Simulation summary

Compound; System; Theory; Remark; Transition-state energy relative to that on the clean surface, both referenced to the gas phase [eV]
reaction MoH2Cp2* → MoH2(cyclo[CCHCHCHCH])(Cp)* + H* on Mo(110) precovered with 11.4 H per nm²; in-plane cell area 1.75 nm²; r²SCAN+rVV10//rev-vdW-DF2; "the same calculation in rev-vdW-DF2 missed its lab check on clean surfaces' barriers; the barrier may be far too high, as the path may not begin at the reactant's lowest pose; the clean surface's value is doubtful"; 1.29
reaction Ir(MeCp)(chd)* → Ir(cyclo[CH2CHCHCHCHCH])(MeCp)* + H* on Ir(111) precovered with 1.2 (MeCp) per nm²; 1.61 nm² cell, chd: 1,3-cyclohexadiene; rev-vdW-DF2; "this method missed its lab check on clean surfaces' barriers; it binds differently on the clean surface"; 0.32
the reaction Al(N(CH3)2)2* → Al(N(CH3)2)* + N(CH3)2* on Al-terminated θ-CuAl2(001) precovered with 13.7 O per nm²; 1.46 nm² cell; rev-vdW-DF2; "this method missed its lab check on clean surfaces' barriers; the layer has a lower arrangement that the search missed; the saddle has no imaginary mode on a rigid slab; the surface itself rearranges; the layer rearranges into a lower form than its reference; may include a further rebuilding of the surface"; -1.50
reaction Rh(C2H4)2(Cp)* → Rh(cyclo[CCHCHCHCH])(C2H4)2* + H* on Rh(211) precovered with 15.7 H per nm²; in-plane cell area 1.78 nm²; optB88-vdW//rev-vdW-DF2; "the same calculation in rev-vdW-DF2 missed its lab check on clean surfaces' barriers; the clean surface was searched harder than the layer; it binds differently on the clean surface; the clean surface's value is doubtful"; 1.97
the reaction Ru(EtCp)2* + O* → Ru(EtCp)* + cyclo[C(CH2CH3)(O)CHCHCHCH]* on Ru(0001) precovered with 5.0 O per nm²; 1.59 nm² cell; rev-vdW-DF2; "this method missed its lab check on clean surfaces' barriers; the clean surface's value is doubtful; DFT didn't follow the whole path; the clean surface's cell may differ in width; it binds differently on the clean surface"; 1.58
reaction Ni(iPr-amd)2* → Ni(CH3CH(CH2)NC(CH3)NCH(CH3)CH3)(iPr-amd)* + H* on Al/Ni-terminated NiAl(110) precovered with 12.2 Al per nm²; 1.64 nm² cell, iPr-amd: N,N'-diisopropylacetamidinate; optB88-vdW//rev-vdW-DF2; "the same calculation in rev-vdW-DF2 missed its lab check on clean surfaces' barriers; the surface itself rearranges; the clean surface was searched harder than the layer; it binds differently on the clean surface"; -1.27
reaction Ni(acac)2* + H* → Ni(acac)* + Hacac* on Ni/Si-terminated NiSi(111) precovered with 2.6 H per nm²; 1.54 nm² cell, Hacac: acetylacetone (enol), acac: acetylacetonate; r²SCAN+rVV10//rev-vdW-DF2; "the same calculation in rev-vdW-DF2 missed its lab check on clean surfaces' barriers; only an estimate, as no saddle converged; it binds differently on the clean surface; the clean surface's cell may differ in width; the clean surface's value is doubtful"; 1.26
the reaction ScCl* → Sc* + Cl* on Al/Sc-terminated Al3Sc(111) precovered with 12.1 N per nm²; 1.16 nm² cell; optB88-vdW//rev-vdW-DF2; "the same calculation in rev-vdW-DF2 missed its lab check on clean surfaces' barriers; the layer has a lower arrangement that the search missed; the barrier may be too high, as the path starts above the reactants' lowest state; the surface itself rearranges; the layer rearranges into a higher form than its reference, and a lower one may exist; may include a further rebuilding of the surface"; -2.33
reaction Al(N(CH3)2)3* → Al(N(CH3)2)2* + N(CH3)2* on Al/Rh-terminated RhAl(110) precovered with 12.4 F per nm²; in-plane cell area 1.77 nm²; optB88-vdW//rev-vdW-DF2; "the same calculation in rev-vdW-DF2 missed its lab check on clean surfaces' barriers; the layer has a lower arrangement that the search missed; the surface itself rearranges; the layer rearranges into a lower form than its reference; may include a further rebuilding of the surface; it binds differently on the clean surface"; -0.76
the reaction MoOCl4* → MoCl4* + O* on Si-terminated tetragonal MoSi2(112) precovered with 12.1 O per nm²; 1.24 nm² cell; r²SCAN+rVV10//rev-vdW-DF2; "the same calculation in rev-vdW-DF2 missed its lab check on clean surfaces' barriers; the layer has a lower arrangement that the search missed; the barrier may be too high, as the path starts above the reactants' lowest state; the surface itself rearranges; may include a further rebuilding of the surface; it binds differently on the clean surface; the clean surface's value is doubtful"; 3.29
reaction SiH2Cl2* → SiHCl2* + H* on Si-terminated CoSi2(111) precovered with 5.4 SiCl per nm²; in-plane cell area 1.12 nm²; optB88-vdW//rev-vdW-DF2; "the same calculation in rev-vdW-DF2 missed its lab check on clean surfaces' barriers; the clean surface's value is doubtful"; 0.24